Simulation summary

optB88-vdW predicts that ZrRuSi (Cc) has a density of electronic states g(E) within roughly 0.4 eV on either side of the Fermi level of 0.423 states/eV per atom.
MS1 gives Ba8CaSe3Te6 (P31m) a direction-averaged hole mass mh (harmonic mean) of 0.495 mₑ.